DFT results

When Pb on Ga's site in wurtzite GaN in P63mc (net spin 0 μB at charge +1 and 1 μB at charge 0) is calculated with HSE06 + one-dimensional multiphonon theory (remark: from an extrapolated curve; near or past the s-wave limit, so it only shows fast capture; such values missed their lab check badly, and real capture can be far faster), the direct NMP electron capture cross section, 300 K, charge state +1 is 1.4e-12 cm², the direct NMP electron capture cross section, 150 K, charge state +1 is 2.9e-12 cm², the direct NMP electron capture cross section, 450 K, charge state +1 is 8.4e-13 cm², the direct multiphonon electron capture coefficient at 300 K for the defect in charge state +1 is 3.6e-05 cm³/s and the activation energy of the electron capture cross-section near 300 K, charge state +1 is -0.03 eV.

When the aqueous conversion of [Co(C6H5N3)(H2O)5]³⁺ (octahedral, singlet, ligand bound by 1 ring N, protonated at ring N) to [Co(C6H5N3)(H2O)5]³⁺ (octahedral, quintet, ligand bound by 1 ring N, protonated at ring N) (ligand, in any protonation state: benzotriazole) is calculated with LC-ωPBE-D3(BJ)/SMD//B3LYP-D4 with no outer waters (remark: not checked against measurements), the ΔG° at 25 °C is 16.5 kJ mol⁻¹.

When an O atom (bonded to 2 Ga and 1 Zn; 2.48 Å from the defect) at an O vacancy holding one H (charge -1; as H on metal; the missing O was bonded to 3 Ga; nearest metals Ga at 1.9 Å, Ga at 2.4 Å, Ga at 2.5 Å, Ga at 2.7 Å and Zn at 3.4 Å) in amorphous InGaZnO4 quenched at 3 K/ps is calculated with HSE06 on r2SCAN geometries (remark: such values missed their lab check; a learned potential made the glass; it may ionize in a larger cell; metals trap two of the electrons, and in HSE06 such forms are almost never as stable as charge +1), the C_Q(¹⁷O) is 5.57 MHz.

We ran rev-vdW-DF2//r2SCAN+rVV10 on an α-quartz SiO2(0001) slab with 0.7 HBr adsorbed per nm² of its initially bare, Si–O–Si-bridged face (1.44 nm² cell) (remark: a rebuilt layer, which a real surface needn't reach) and found that its vacuum-level shift ΔE_vac from the unmodified surface, with the slab-interior potential as reference is -0.17 eV.

When an In atom (bonded to 5 O; 3.62 Å from the defect) at interstitial H (charge -1; as H on metal; nearest metals In at 1.7 Å, In at 2.0 Å, Ga at 2.6 Å, Ga at 2.7 Å and Ga at 3.5 Å) in a-InGaZnO (In:Ga:Zn = 3:2:1) is calculated with r2SCAN (remark: such values missed their lab check, which had only other elements; a learned potential made the glass; usually not the lowest form at this charge), the ¹¹⁵In C_Q is -245 MHz and the quadrupolar asymmetry parameter ηQ is 0.50.

We ran r2SCAN+rVV10 on rev-vdW-DF2 geometries on an ordered monolayer of the thiol C11H24OS (R-SH → RS* + ½ H2, R = 11-hydroxyundecyl) on clean W(110) single-crystal surface (4.04 molecules per nm², 2 per cell) (remark: not checked against measurements) and found that its monolayer formation energy per molecule from the uncoated substrate and the vapor (negative values favorable) is -3.54 eV and its substrate work function before coating is 5.02 eV.

We ran PBEsol on polar orthorhombic (Pca2_1) ZrO2, Al on 6.25% of cation sites, Si on 3.12% of cation sites, compensating O vacancies on 1.56% of O sites (stress-free, one quasi-random Zr29Al2SiO63 cell) (remark: not checked against measurements; the polar phase is strongly distorted) and found that its bulk modulus (Voigt–Reuss–Hill average) is 193 GPa and its arithmetic mean of the Voigt and Reuss shear moduli is 70 GPa.

When an In atom (bonded to 6 O; 2.62 Å from the defect) at interstitial H (charge -1; as H on metal; nearest metals Zn at 1.7 Å, In at 2.0 Å, In at 2.6 Å, Zn at 3.0 Å and Ga at 3.1 Å) in a-InGaZnO (In:Ga:Zn = 5:1:6) is calculated with HSE06 on r2SCAN geometries (remark: such values missed their lab check, which had only other elements; a learned potential made the glass; usually not the lowest form at this charge), the ¹¹⁵In C_Q is 193 MHz.

We ran r2SCAN+rVV10 with PBEsol's Born charges and ε∞ on BaTiO3 perovskite (stress-free, space group R3m, pseudocubic axes a ≤ b ≤ c, single domain at 0 K and fixed strain) (remark: this method missed its lab check; the cell is polar, so this may be a frozen ferroelectric's response) and found that its static dielectric constant ε0 in the a direction is 49.2, its static dielectric constant along b is 49.2 and its static relative permittivity along the c axis is 48.3.

We ran HSE06 ΔSCF on r2SCAN+rVV10 geometries on a Cl atom (in Cl3Hf; bonded to Hf, and to Hf of the surface; accepting an H bond from N) of the adsorbed product of the step N-H* + HfCl4 → N-HfCl3* + HCl on aminated monoclinic HfO2(001) (bridging NH2: 3.8 nm⁻², bridging OH: 3.8 nm⁻²) (coverage 0.95 per nm²) (remark: its lab check passed, but had no case like this; the surface is metastable, as it has a lower form; the product may have lower forms) and found that its Cl 2p3/2 core-electron binding energy (CEBE) from the adsorbate-free substrate's vacuum level on a scale anchored to one measured line is 203.14 eV.

When the reaction H2(g) + Cl* → H* + HCl(g) (exchange with a surface group; the two bonds swap partners) at a surface Si atom on chlorine-passivated silicon (001) 2×1 surface with one buried P atom just under the reaction site (2.36 nm² cell) is calculated with transition-state theory on HSE06-D3(BJ)//r2SCAN+rVV10 (remark: not checked against measurements; its electronic state is in doubt), the log₁₀ of the rate of crossing the barrier from the gas, per free site, in s⁻¹, at p = 1 Torr and T = 400 °C is -10.3, the log₁₀ of the rate of crossing the barrier from the gas, per free site, in s⁻¹, at p = 1 Torr and T = 600 °C is -6.9, the log₁₀ of the rate of crossing the barrier from the gas, per free site, in s⁻¹, at p = 1 Torr and T = 800 °C is -4.8 and the log₁₀ of the rate of crossing the barrier from the gas, per free site, in s⁻¹, at p = 1 Torr and T = 1000 °C is -3.4.

We ran PBEsol on 1/2⟨111⟩ screw dislocation with an S interstitial in molybdenum (Mo) in No. 229 (Burgers vector 1/2⟨111⟩, line along ⟨111⟩, one defect per 8.1 Å of line) and found that its bulk value of the shortest S bond length is 2.14 Å and its net charge on the sulfur atom from Löwdin population analysis, in the bulk is 0.30 e.

We ran RPBE//r2SCAN+rVV10 on the reaction GeH3* → GeH* + H2(g) (elimination from an adsorbed fragment; the group's H leaves with one of its own H atoms) at two bonded surface atoms (Ge-GeH3 and Ge-H) on otherwise H-passivated Ge(110) surface (1.36 nm² cell) (remark: not checked against measurements; the surface rearranged as it relaxed) and found that its net reaction energy to the desorbed, separated products is 1.12 eV, its surface reaction energy excluding product desorption is 1.19 eV and its desorption energy of the gaseous product is -0.07 eV.

We ran PBEsol on HSE06 geometries on the (N_As + V_As) complex in gallium(III) arsenide (GaAs) (charge 0, spin 1/2, about C1 symmetry, nucleus: As with 4 Ga at 2.44 to 2.56 Å, 2.56 Å from the atom with the most spin) (remark: this charge is never the stable one; the sign means little, as η is near 1) and found that its arsenic-75 quadrupolar coupling constant CQ is 29.5 MHz.

When the Σ31 (651)[-111] symmetric tilt grain boundary in bcc Nb is calculated with r2SCAN (remark: not checked against measurements; may depend on the cell's size), the ideal work of separation is 3.87 J/m².

We ran rev-vdW-DF2 on Al/Ni-terminated NiAl(110) with C at the transition state for inward diffusion (1.4 C atoms/nm², between its most stable site up to 2.15 Å deep and that 2.15 to 4.3 Å deep) (remark: a whole plane shifted sideways, so it may depend on the slab's size) and found that its lower transverse-mode frequency of carbon in the rigid-lattice approximation is 633 cm^-1 and its C vib. freq. (fixed host, higher of 2 modes ⊥ to path) is 648 cm^-1.

We ran ωB97M-V/SMD//B3LYP-D4 on the second transition state in the aqueous cleavage of the Si-O bond of Si(OH)3-OSiH3 (a cluster model of SiO2) by OH⁻ (2 further explicit waters, etchant at 1 mol/L, associative path; at this point: Si-O breaks) and found that its WBI of the Si–O bond to the leaving group is 0.27, its IAO atomic charge at the Si centre is 1.88 e and its IAO charge q(O) of the leaving atom is -1.03 e.

When a Re_C center in 4H-silicon carbide (on the 2a site with 4 Si neighbours at a mean 1.89 Å, in the growth that favours it most, with chemical potentials relative to the elements of -0.12 eV for Re and 0 eV for C) is calculated with r2SCAN with HSE06 band edges (remark: not converged with the cell's size; an unsure finite-size correction; not checked against measurements), the formation energy (charge +3, Fermi level at VBM) is 4.93 eV.

When an S atom (bonded to 2 Si and Ni of the surface) of adsorbed atomic S on clean (010) face of orthorhombic NiSi (Pnma, shortest axis b) (coverage 0.89 per nm²) is calculated with RPBE ΔSCF on r2SCAN+rVV10 geometries (remark: its lab check passed, but had no case like this; the thin slab distorts; the surface is metastable, as it has a lower form; a bond of the surface opens), the S 2p3/2 core-electron binding energy (CEBE) from EF on a scale anchored to one measured line is 161.81 eV.

We ran PBE0-D4//rev-vdW-DF2 on solid Hf(C11H19O4)2(OtBu)2 (C11H19O4 has SMILES CC(C)(C)OC(=O)C=C([O-])OC(C)(C)C) (molecular crystal, space group P-1, 4 formula units per primitive cell, hypothetical packing copied from the Zr analogue, an ordered model of a disordered crystal) (remark: the same calculation in rev-vdW-DF2 missed its lab check on differences between like compounds) and found that its E_sub (no ZPE or thermal corrections) is 131.3 kJ mol⁻¹, its heat of sublimation at 298 K (approximated as static energy − 2RT) is 126.4 kJ mol⁻¹ and its D4 term of the sublimation energy excluding zero-point and thermal effects is 155.0 kJ mol⁻¹.

When Ti_6 on clean tetragonal W2N(001) (β-Mo2N structure) (unreacted with the surface) is calculated with r2SCAN+rVV10 (remark: this method missed its lab check; a larger cell may hold a lower, longer shape; rests on an intact structure that is metastable against reacting with the surface; the slab's magnetism may be an artefact; the surface is metastable, as it has a lower form), the energy of the heaped or upright form less the flat-lying form is 1.55 eV.

We ran r2SCAN with spin–orbit coupling + Boltzmann transport with a constant mean free path on Pt13In9 in No. 12 (r2SCAN structure, axes b < c < a) (remark: not checked against measurements) and found that its transverse orbital magnetoresistance Δρ/ρ at Bλ = 100 T nm (averaged over three axes) is 2.9 %, its transverse orbital magnetoresistance Δρ/ρ at Bλ = 1000 T nm (averaged over three axes) is 73 %, its longitudinal orbital MR (three-axis average, field × mean free path = 100 T nm) is 1.5 % and its longitudinal orbital MR (three-axis average, field × mean free path = 1000 T nm) is 24 %.

When the etch step (*N)Si(OH)3 + H2O(g) → *NH + Si(OH)4(g) (H2O breaking the last Si-N back bond; once the site has reacted with 2 H2O) on NH2/NH-terminated a-Si3N4 (4.3 NH2 nm⁻², 4.3 NH nm⁻²) (at the Si that starts bonded to O at 1.62, O at 1.64, O at 1.64 and N at 1.75 Å, whose 1.75 Å bond breaks, 1.16 nm² cell) is calculated with HSE06-D3(BJ)//r2SCAN+rVV10 (remark: not checked against measurements; one patch of a glass that a learned potential made; one site of one small amorphous model; the surface is metastable, as it has a lower form), the energy change on adsorption of the intact reactant (negative if bound) is -0.48 eV.

When the reaction Hf(NMe2)4 → C8H23HfN4* + H* (by C-H scission; Hf(NMe2)4 = tetrakis(dimethylamido)hafnium) at a full inhibitor layer of ethanol (bound by EtOH → C2H5O* + ½ H2; 4.7 per nm²), less one molecule per cell, on bare Cu(111) (1.48 nm² cell) is calculated with optB88-vdW//r2SCAN+rVV10 (remark: not checked against measurements; the inhibitors move aside, over an unknown barrier), the reaction energy to the adsorbed products, relative to the separated reactants is 0.10 eV.

We ran HSE06 on the (P_Si + V_O) complex in hafnon (hafnium orthosilicate) (in its lowest form at each charge) (remark: not checked against measurements) and found that its formation energy change ΔE_form at the VBM for defect charge -1 and a -1.5% hydrostatic change in cell volume is 20 meV, its formation energy change ΔE_form at the VBM for defect charge -1 and a +1.5% hydrostatic change in cell volume is -46 meV, its ΔE_form (-2% biaxial strain, (001) plane, q = -1, EF at VBM) is -51 meV, its strain-induced shift in formation energy for the lowest-energy defect orientation, uniaxial stress along [100], -1% strain, q = -1, EF = E_VBM is -3 meV and its strain-induced shift in formation energy for the lowest-energy defect orientation, uniaxial stress along [100], +1% strain, q = -1, EF = E_VBM is -20 meV.

We ran PBEsol + transition-state theory with r2SCAN vibrations on the Ni adatom on Si-terminated fluorite NiSi2(311) (ideal cut, lowest-energy termination) (remark: the same calculation in r2SCAN missed its lab check on pure metals' adatoms; its lowest form is Ni on Si's site plus Si adatom; which defect holds an off-stoichiometry is unsure; a lower path may exist; a lower form of the defect may exist; this ideal face wouldn't be stable in equilibrium) and found that its base-10 logarithm of the surface mass-transport coefficient δD in cm³ s⁻¹ in the [0-11] direction at 100 °C, stoichiometric material is -30.2, its base-10 logarithm of the surface mass-transport coefficient δD in cm³ s⁻¹ in the [0-11] direction at 300 °C, stoichiometric material is -23.4 and its base-10 logarithm of the surface mass-transport coefficient δD in cm³ s⁻¹ in the [0-11] direction at 400 °C, stoichiometric material is -21.5.

When the splitting of cyclo[CCCH2CHCHCHCHCH] into cyclo[CCCHCHCHCHCHCH] and atomic hydrogen on silicon-terminated IrSi(011) (all species adsorbed, axes b < a < c) is calculated with harmonic transition-state theory on rev-vdW-DF2 (remark: this method missed its lab check on barriers; the barrier may be far too high, as the path may not begin at the reactant's lowest pose), the log10 of the forward rate constant in s⁻¹ at 200 °C is -0.6, the log10 of the forward rate constant in s⁻¹ at 300 °C is 1.9, the log10 of the forward rate constant in s⁻¹ at 400 °C is 3.7 and the log₁₀(k_−1/s⁻¹), reverse step, per site with θ = 1 for each reacting adsorbate, T = 300 °C is 5.2.

We ran r2SCAN+rVV10 on a near-interfacial O-DB (backed by 2 Hf, H added) in the amorphous HfO2/1L-WSe2 stack (1.0 Å into the amorphous HfO2 from interface 2) (remark: one site in one model; a lower structure may be missing; not checked against measurements) and found that its binding energy (positive if bound) relative to interstitial H 5.3 Å into the amorphous HfO2 (Fermi level at the VBM of monolayer WSe2) is 1.01 eV, its binding energy (positive if bound) relative to interstitial H 5.3 Å into the amorphous HfO2 (Fermi level at mid-gap of monolayer WSe2) is 1.01 eV and its binding energy (positive if bound) relative to interstitial H 5.3 Å into the amorphous HfO2 (Fermi level at the CBM of monolayer WSe2) is 0.77 eV.

We ran B2GP-PLYP-D3(BJ)//ωB97X-D3(BJ) on the gas-phase dissociative electron attachment e⁻ + Rh(Me-amd)(CO)2 → Rh(Me-amd)(CO)⁻ + CO (Me-amd: N,N'-dimethylacetamidinato) (remark: not checked against measurements) and found that its thermochemical threshold at 0 K is 1.10 eV.

We ran r2SCAN-D4//ωB97X-D3(BJ) on the gas-phase ion-pair formation e⁻ + MoO(OEt) → MoO⁻ + OEt⁺ (rearranged) + e⁻ (remark: not checked against measurements; a ground state's spin is unsure) and found that its thermochemical threshold at 0 K is 9.91 eV.

We ran r2SCAN+rVV10 on LaYO3 perovskite (stress-free, space group Pnma) (remark: not checked against measurements) and found that its mean distance between lanthanum and its coordinating neighbours is 2.457 Å, its minimum bond length around La is 2.359 Å, its effective coordination number (ECoN) of La is 5.3, its maximum lanthanum offset with respect to its site in the ideal structure is 0.31 Å, its mean distance between yttrium and its coordinating neighbours is 2.257 Å and its minimum bond length around Y is 2.237 Å.

We ran PBE0-D3(BJ)//ωB97X-D3(BJ) on Hf(NH2)3⁻ formation by electron attachment to gas-phase HfCl(NH2)3 with loss of a neutral chlorine atom (remark: not checked against measurements) and found that its thermochemical threshold at 0 K is 5.27 eV.